DFT results

When rhombohedral Bi2MgMnO6 in No. 146 is calculated with r2SCAN+U shifted to the HSE06 gap, the absorption threshold for vertical transitions at α = 1 μm⁻¹ is 2.99 eV, the calculated absorption onset relative to the band gap is 0.12 eV, the absorption threshold for vertical transitions at α = 10 μm⁻¹ is 3.40 eV, the direct contribution to the absorption coefficient at 589 nm is 0.00 per μm and the photovoltaic efficiency limit of a 0.5 μm film from direct optical transitions is 4.3 %.

When monoclinic C19H18N2O in No. 9 is calculated with r2SCAN+rVV10 shifted to the HSE06 gap, the absorption threshold for vertical transitions at α = 1 μm⁻¹ is 2.89 eV, the calculated absorption onset relative to the band gap is 0.14 eV, the absorption threshold for vertical transitions at α = 10 μm⁻¹ is 3.17 eV, the direct contribution to the absorption coefficient at 589 nm is 0.00 per μm and the photovoltaic efficiency limit of a 0.5 μm film from direct optical transitions is 4.5 %.

We ran r2SCAN+rVV10 shifted to the HSE06 gap on Rb3YCl6 in C2/c and found that its absorption threshold for vertical transitions at α = 1 μm⁻¹ is 6.62 eV, its calculated absorption onset relative to the band gap is 0.21 eV, its absorption threshold for vertical transitions at α = 10 μm⁻¹ is 6.80 eV, its direct contribution to the absorption coefficient at 589 nm is 0.00 per μm and its photovoltaic efficiency limit of a 0.5 μm film from direct optical transitions is 0.0 %.

We ran r2SCAN shifted to the HSE06 gap on monoclinic RbNpF5 in No. 15 and found that its absorption threshold for vertical transitions at α = 1 μm⁻¹ is 5.30 eV, its calculated absorption onset relative to the band gap is 1.20 eV, its absorption threshold for vertical transitions at α = 10 μm⁻¹ is 7.95 eV, its direct contribution to the absorption coefficient at 589 nm is 0.00 per μm and its photovoltaic efficiency limit of a 0.5 μm film from direct optical transitions is 0.0 %.

We ran r2SCAN shifted to the HSE06 gap on triclinic SrCaSmBiO6 in No. 2 (remark: 4f levels left out) and found that its absorption threshold for vertical transitions at α = 1 μm⁻¹ is 4.06 eV, its calculated absorption onset relative to the band gap is 0.42 eV, its absorption threshold for vertical transitions at α = 10 μm⁻¹ is 4.24 eV, its direct contribution to the absorption coefficient at 589 nm is 0.00 per μm and its photovoltaic efficiency limit of a 0.5 μm film from direct optical transitions is 0.0 %.

When monoclinic Er2Si2O7 in No. 14 is calculated with r2SCAN shifted to the HSE06 gap (remark: 4f levels left out), the absorption threshold for vertical transitions at α = 1 μm⁻¹ is 7.37 eV, the calculated absorption onset relative to the band gap is 0.65 eV, the absorption threshold for vertical transitions at α = 10 μm⁻¹ is 8.05 eV, the direct contribution to the absorption coefficient at 589 nm is 0.00 per μm and the photovoltaic efficiency limit of a 0.5 μm film from direct optical transitions is 0.0 %.

When SrZrO3 in Imma is calculated with r2SCAN shifted to the HSE06 gap, the absorption threshold for vertical transitions at α = 1 μm⁻¹ is 5.48 eV, the calculated absorption onset relative to the band gap is 0.34 eV, the absorption threshold for vertical transitions at α = 10 μm⁻¹ is 5.79 eV, the direct contribution to the absorption coefficient at 589 nm is 0.00 per μm and the photovoltaic efficiency limit of a 0.5 μm film from direct optical transitions is 0.0 %.

When tetragonal Cs2EuBr4 in No. 139 is calculated with r2SCAN+rVV10 shifted to the HSE06 gap, the absorption threshold for vertical transitions at α = 1 μm⁻¹ is 2.98 eV, the calculated absorption onset relative to the band gap is 0.00 eV, the absorption threshold for vertical transitions at α = 10 μm⁻¹ is 3.83 eV, the direct contribution to the absorption coefficient at 589 nm is 0.00 per μm and the photovoltaic efficiency limit of a 0.5 μm film from direct optical transitions is 4.3 %.

We ran r2SCAN shifted to the HSE06 gap+SOC on tetragonal CsPb(BF4)Br2 in No. 115 and found that its absorption threshold for vertical transitions at α = 1 μm⁻¹ is 2.88 eV, its calculated absorption onset relative to the band gap is 0.16 eV, its absorption threshold for vertical transitions at α = 10 μm⁻¹ is 2.94 eV, its direct contribution to the absorption coefficient at 589 nm is 0.00 per μm and its photovoltaic efficiency limit of a 0.5 μm film from direct optical transitions is 5.6 %.

We ran r2SCAN+rVV10 shifted to the HSE06 gap on monoclinic C5H4CuN2O4 in No. 14 and found that its absorption threshold for vertical transitions at α = 1 μm⁻¹ is 3.83 eV, its calculated absorption onset relative to the band gap is 0.01 eV, its absorption threshold for vertical transitions at α = 10 μm⁻¹ is 4.63 eV, its direct contribution to the absorption coefficient at 589 nm is 0.00 per μm and its photovoltaic efficiency limit of a 0.5 μm film from direct optical transitions is 0.2 %.

We ran r2SCAN shifted to the HSE06 gap on monoclinic Na5PuO6 in No. 12 and found that its absorption threshold for vertical transitions at α = 1 μm⁻¹ is 3.58 eV, its calculated absorption onset relative to the band gap is 0.19 eV, its absorption threshold for vertical transitions at α = 10 μm⁻¹ is 3.70 eV, its direct contribution to the absorption coefficient at 589 nm is 0.00 per μm and its photovoltaic efficiency limit of a 0.5 μm film from direct optical transitions is 1.0 %.

When trigonal Rb3Lu(BO3)2 in No. 164 is calculated with r2SCAN shifted to the HSE06 gap, the absorption threshold for vertical transitions at α = 1 μm⁻¹ is 5.26 eV, the calculated absorption onset relative to the band gap is 0.92 eV, the absorption threshold for vertical transitions at α = 10 μm⁻¹ is 7.78 eV, the direct contribution to the absorption coefficient at 589 nm is 0.00 per μm and the photovoltaic efficiency limit of a 0.5 μm film from direct optical transitions is 0.0 %.

We ran r2SCAN shifted to the HSE06 gap on monoclinic Li4TlSbO6 in No. 12 and found that its absorption threshold for vertical transitions at α = 1 μm⁻¹ is 3.57 eV, its calculated absorption onset relative to the band gap is 0.76 eV, its absorption threshold for vertical transitions at α = 10 μm⁻¹ is 4.28 eV, its direct contribution to the absorption coefficient at 589 nm is 0.00 per μm and its photovoltaic efficiency limit of a 0.5 μm film from direct optical transitions is 0.9 %.

We ran r2SCAN shifted to the HSE06 gap on trigonal ZnS in No. 156 and found that its absorption threshold for vertical transitions at α = 1 μm⁻¹ is 3.41 eV, its calculated absorption onset relative to the band gap is 0.03 eV, its absorption threshold for vertical transitions at α = 10 μm⁻¹ is 4.59 eV, its direct contribution to the absorption coefficient at 589 nm is 0.00 per μm and its photovoltaic efficiency limit of a 0.5 μm film from direct optical transitions is 1.6 %.

We ran r2SCAN+U shifted to the HSE06 gap on Ra3Fe2O6 in I4/mmm and found that its absorption threshold for vertical transitions at α = 1 μm⁻¹ is 3.50 eV, its calculated absorption onset relative to the band gap is 0.55 eV, its absorption threshold for vertical transitions at α = 10 μm⁻¹ is 3.90 eV, its direct contribution to the absorption coefficient at 589 nm is 0.00 per μm and its photovoltaic efficiency limit of a 0.5 μm film from direct optical transitions is 1.1 %.

When C30H36N2O2 in P-1 is calculated with r2SCAN+rVV10 shifted to the HSE06 gap, the absorption threshold for vertical transitions at α = 1 μm⁻¹ is 3.44 eV, the calculated absorption onset relative to the band gap is 0.13 eV, the absorption threshold for vertical transitions at α = 10 μm⁻¹ is 3.48 eV, the direct contribution to the absorption coefficient at 589 nm is 0.00 per μm and the photovoltaic efficiency limit of a 0.5 μm film from direct optical transitions is 1.4 %.

We ran r2SCAN+rVV10 shifted to the HSE06 gap on monoclinic K3NdAc2Se6 in No. 12 (remark: 4f levels left out) and found that its absorption threshold for vertical transitions at α = 1 μm⁻¹ is 3.37 eV, its calculated absorption onset relative to the band gap is 0.33 eV, its absorption threshold for vertical transitions at α = 10 μm⁻¹ is 3.51 eV, its direct contribution to the absorption coefficient at 589 nm is 0.00 per μm and its photovoltaic efficiency limit of a 0.5 μm film from direct optical transitions is 1.9 %.

We ran r2SCAN+U shifted to the HSE06 gap on Cu2CoO3 in Pmmn and found that its absorption threshold for vertical transitions at α = 1 μm⁻¹ is 3.33 eV, its calculated absorption onset relative to the band gap is 0.16 eV, its absorption threshold for vertical transitions at α = 10 μm⁻¹ is 3.41 eV, its direct contribution to the absorption coefficient at 589 nm is 0.00 per μm and its photovoltaic efficiency limit of a 0.5 μm film from direct optical transitions is 2.0 %.

We ran r2SCAN shifted to the HSE06 gap on trigonal Sr2(OH)2BrCl in No. 156 and found that its absorption threshold for vertical transitions at α = 1 μm⁻¹ is 5.86 eV, its calculated absorption onset relative to the band gap is 0.05 eV, its absorption threshold for vertical transitions at α = 10 μm⁻¹ is 6.90 eV, its direct contribution to the absorption coefficient at 589 nm is 0.00 per μm and its photovoltaic efficiency limit of a 0.5 μm film from direct optical transitions is 0.0 %.

When orthorhombic Na5InCl8 in No. 65 is calculated with r2SCAN+rVV10 shifted to the HSE06 gap, the absorption threshold for vertical transitions at α = 1 μm⁻¹ is 5.32 eV, the calculated absorption onset relative to the band gap is 0.14 eV, the absorption threshold for vertical transitions at α = 10 μm⁻¹ is 5.70 eV, the direct contribution to the absorption coefficient at 589 nm is 0.00 per μm and the photovoltaic efficiency limit of a 0.5 μm film from direct optical transitions is 0.0 %.

When orthorhombic NaCaVO4 in No. 63 is calculated with r2SCAN shifted to the HSE06 gap, the absorption threshold for vertical transitions at α = 1 μm⁻¹ is 5.34 eV, the calculated absorption onset relative to the band gap is 0.02 eV, the absorption threshold for vertical transitions at α = 10 μm⁻¹ is 5.66 eV, the direct contribution to the absorption coefficient at 589 nm is 0.00 per μm and the photovoltaic efficiency limit of a 0.5 μm film from direct optical transitions is 0.0 %.

We ran r2SCAN+U shifted to the HSE06 gap on Cs2TlNiOF5 in I4mm and found that its absorption threshold for vertical transitions at α = 1 μm⁻¹ is 3.08 eV, its calculated absorption onset relative to the band gap is 0.13 eV, its absorption threshold for vertical transitions at α = 10 μm⁻¹ is 4.86 eV, its direct contribution to the absorption coefficient at 589 nm is 0.00 per μm and its photovoltaic efficiency limit of a 0.5 μm film from direct optical transitions is 3.6 %.

We ran r2SCAN shifted to the HSE06 gap on monoclinic BaP4O11 in No. 14 and found that its absorption threshold for vertical transitions at α = 1 μm⁻¹ is 7.91 eV, its calculated absorption onset relative to the band gap is 0.81 eV, its absorption threshold for vertical transitions at α = 10 μm⁻¹ is 8.98 eV, its direct contribution to the absorption coefficient at 589 nm is 0.00 per μm and its photovoltaic efficiency limit of a 0.5 μm film from direct optical transitions is 0.0 %.

When trigonal Li2SrSiO4 in No. 152 is calculated with r2SCAN shifted to the HSE06 gap, the absorption threshold for vertical transitions at α = 1 μm⁻¹ is 6.93 eV, the calculated absorption onset relative to the band gap is 0.45 eV, the absorption threshold for vertical transitions at α = 10 μm⁻¹ is 7.53 eV, the direct contribution to the absorption coefficient at 589 nm is 0.00 per μm and the photovoltaic efficiency limit of a 0.5 μm film from direct optical transitions is 0.0 %.